{"formula": "ordered Mg₀.₂₅Zn₀.₇₅O", "sg": "Pm3̄m, No. 221", "xc": "r²SCAN+rVV10", "mass density [g/cc]": 6.18, "energy relative to competing phases [meV per atom]": 54, "cohesive energy Ec [eV per atom]": 4.22}
{"formula": "ThAl2", "sg": "Fd-3m", "xc": "r2SCAN meta-GGA", "mass density [g/cc]": 7.32, "energy relative to competing phases [meV per atom]": 61, "cohesive energy Ec [eV per atom]": 4.82, "DOS at the Fermi level [per eV per atom]": 0.88, "measured": "ThAl2 (P6/mmm): density = 6.822 g/cm³ (X-ray density)"}
{"formula": "MoVTiSe₄", "sg": "Cm, No. 8", "xc": "r2SCAN meta-GGA", "mass density [g/cc]": 6.35, "energy relative to competing phases [meV per atom]": 42, "cohesive energy Ec [eV per atom]": 4.58}
{"formula": "VZn₂BiO₆", "sg": "P1̄, No. 2", "xc": "r2SCAN meta-GGA", "mass density [g/cc]": 6.22, "energy relative to competing phases [meV per atom]": 3, "cohesive energy Ec [eV per atom]": 4.62}
{"formula": "Pt₆MnZr", "sg": "Fm3̄m, No. 225", "xc": "r2SCAN meta-GGA", "mass density [g/cc]": 17.42, "cohesive energy Ec [eV per atom]": 6.18}
{"formula": "BaP₄Te₂", "sg": "Pnma, No. 62", "xc": "r²SCAN+rVV10", "mass density [g/cc]": 4.49, "energy relative to competing phases [meV per atom]": -27, "cohesive energy Ec [eV per atom]": 3.70}
{"formula": "CaP", "sg": "Fm-3m", "xc": "r2SCAN meta-GGA", "mass density [g/cc]": 2.35, "energy relative to competing phases [meV per atom]": 463, "cohesive energy Ec [eV per atom]": 3.57, "DOS at the Fermi level [per eV per atom]": 1.05}
{"formula": "B₄C", "sg": "Cm, No. 8", "xc": "r2SCAN meta-GGA", "mass density [g/cc]": 2.54, "energy relative to competing phases [meV per atom]": -42, "cohesive energy Ec [eV per atom]": 6.60, "measured": "B12C3 (boron carbide type, R-3m): density = 2.52 g/cm³; B4C (R-3m): cohesive energy = 3020 kJ/mol, or 6.26 eV per atom"}
{"formula": "Zr2SnC MAX phase", "sg": "P63/mmc", "xc": "r2SCAN meta-GGA", "mass density [g/cc]": 7.19, "energy relative to competing phases [meV per atom]": -17, "cohesive energy Ec [eV per atom]": 6.43, "DOS at the Fermi level [per eV per atom]": 0.39, "measured": "density = 7.16 g/cm³"}
{"formula": "Al₄Co₅Mn", "sg": "R3̄m, No. 166", "xc": "r2SCAN meta-GGA", "mass density [g/cc]": 6.66, "energy relative to competing phases [meV per atom]": 12, "cohesive energy Ec [eV per atom]": 4.58, "DOS at the Fermi level [per eV per atom]": 0.46}
{"formula": "CaCu4P3", "sg": "P4/mmm", "xc": "r2SCAN meta-GGA", "mass density [g/cc]": 5.50, "energy relative to competing phases [meV per atom]": -2, "cohesive energy Ec [eV per atom]": 3.96, "DOS at the Fermi level [per eV per atom]": 0.27}
{"formula": "SnAuMg₄", "sg": "Pnma, No. 62", "xc": "r2SCAN meta-GGA", "mass density [g/cc]": 5.39, "energy relative to competing phases [meV per atom]": 42, "cohesive energy Ec [eV per atom]": 2.60, "DOS at the Fermi level [per eV per atom]": 0.34}
{"formula": "MnSc2O4", "sg": "Fd-3m", "xc": "r2SCAN meta-GGA", "mass density [g/cc]": 4.04, "energy relative to competing phases [meV per atom]": 13, "cohesive energy Ec [eV per atom]": 6.52}
{"formula": "AlTi₂Ge₃", "sg": "Amm2, No. 38", "xc": "r2SCAN meta-GGA", "mass density [g/cc]": 5.96, "energy relative to competing phases [meV per atom]": -7, "cohesive energy Ec [eV per atom]": 4.57, "DOS at the Fermi level [per eV per atom]": 0.30}
{"formula": "orthorhombic MgSiN₂", "xc": "r²SCAN+rVV10", "mass density [g/cc]": 3.16, "energy relative to competing phases [meV per atom]": -215, "cohesive energy Ec [eV per atom]": 5.48, "measured": "density = 3.12 g/cm³ (X-ray density, X-ray powder diffraction)"}
{"formula": "ZnMg₃Ca", "sg": "P2₁/m, No. 11", "xc": "r2SCAN meta-GGA", "mass density [g/cc]": 2.44, "energy relative to competing phases [meV per atom]": 17, "cohesive energy Ec [eV per atom]": 1.86, "DOS at the Fermi level [per eV per atom]": 0.46}
{"formula": "GaMnSbO₅", "sg": "Pbam, No. 55", "xc": "r²SCAN+U", "mass density [g/cc]": 5.99, "energy relative to competing phases [meV per atom]": 181}
{"formula": "GaPdSm", "sg": "Pnma, No. 62", "xc": "r2SCAN meta-GGA", "mass density [g/cc]": 8.90, "energy relative to competing phases [meV per atom]": -32, "DOS at the Fermi level [per eV per atom]": 0.56}
{"formula": "MoTiB₂", "sg": "Amm2, No. 38", "xc": "r2SCAN meta-GGA", "mass density [g/cc]": 6.69, "energy relative to competing phases [meV per atom]": -16, "cohesive energy Ec [eV per atom]": 6.52, "DOS at the Fermi level [per eV per atom]": 0.17}
{"formula": "stannite HgCu₂SiTe₄", "xc": "r²SCAN+rVV10", "mass density [g/cc]": 6.53, "energy relative to competing phases [meV per atom]": 0, "cohesive energy Ec [eV per atom]": 3.11, "measured": "density = 6.5416 g/cm³ (tetragonal, calculated from X-ray cell)"}
{"formula": "Ni₂SrAs₂", "sg": "I4/mmm, No. 139", "xc": "DFT (PBEsol)", "mass density [g/cc]": 6.88, "energy relative to competing phases [meV per atom]": -17, "DOS at the Fermi level [per eV per atom]": 0.51}
{"formula": "PbSc2Te4", "sg": "P2/m", "xc": "r2SCAN meta-GGA", "mass density [g/cc]": 5.82, "energy relative to competing phases [meV per atom]": 33, "cohesive energy Ec [eV per atom]": 3.99}
{"formula": "Mn₄ZnAgSe₈", "sg": "F4̄3m, No. 216", "xc": "r2SCAN meta-GGA", "mass density [g/cc]": 5.54, "energy relative to competing phases [meV per atom]": 17, "cohesive energy Ec [eV per atom]": 3.36, "DOS at the Fermi level [per eV per atom]": 0.31}
{"formula": "baddeleyite-type NbON", "sg": "P21/c", "xc": "r²SCAN+rVV10", "mass density [g/cc]": 6.39, "energy relative to competing phases [meV per atom]": -77, "cohesive energy Ec [eV per atom]": 6.86}
{"formula": "CaSr₂O₃", "sg": "Fddd, No. 70", "xc": "r2SCAN meta-GGA", "mass density [g/cc]": 4.55, "energy relative to competing phases [meV per atom]": 26, "cohesive energy Ec [eV per atom]": 5.40}
{"formula": "Ti₄LiN₅", "sg": "I4/m, No. 87", "xc": "r2SCAN meta-GGA", "mass density [g/cc]": 4.83, "energy relative to competing phases [meV per atom]": -1, "cohesive energy Ec [eV per atom]": 6.22, "DOS at the Fermi level [per eV per atom]": 0.26}
{"formula": "Sc₅Se₈", "sg": "C2/m, No. 12", "xc": "r2SCAN meta-GGA", "mass density [g/cc]": 4.40, "energy relative to competing phases [meV per atom]": 76, "cohesive energy Ec [eV per atom]": 4.92, "DOS at the Fermi level [per eV per atom]": 0.37}
{"formula": "cubic pyrochlore Y₂Ge₂O₇", "xc": "r2SCAN meta-GGA", "mass density [g/cc]": 5.93, "energy relative to competing phases [meV per atom]": -48, "cohesive energy Ec [eV per atom]": 6.12}
{"formula": "ReGe2", "sg": "C2/m", "xc": "r2SCAN meta-GGA", "mass density [g/cc]": 11.40, "cohesive energy Ec [eV per atom]": 5.07, "DOS at the Fermi level [per eV per atom]": 0.38}
{"formula": "Sc6TeSe5", "sg": "C2/m", "xc": "r2SCAN meta-GGA", "mass density [g/cc]": 5.16, "energy relative to competing phases [meV per atom]": 56, "cohesive energy Ec [eV per atom]": 4.96, "DOS at the Fermi level [per eV per atom]": 0.57}
{"formula": "In₅P₃Te₃", "sg": "Pmm2, No. 25", "xc": "r2SCAN meta-GGA", "mass density [g/cc]": 5.21, "energy relative to competing phases [meV per atom]": 20, "cohesive energy Ec [eV per atom]": 3.03, "DOS at the Fermi level [per eV per atom]": 0.01}
{"formula": "C14 Ir₂Mg", "xc": "DFT (PBEsol)", "mass density [g/cc]": 14.12, "energy relative to competing phases [meV per atom]": 30, "DOS at the Fermi level [per eV per atom]": 0.77}